Calculated properties

rMS-RPBEl gives Bi substituting for Te (site 6 of 7) in Nb2W2SeTe7 [P3m1] (1 in 21) (remark: doubtful: it includes the strain energy of another functional's geometry) a substitution energy of 1.33 eV.